First-principles data

* YScGa2N4 [R3m]: optB88-vdW electron effective mass m* 0.32 m_0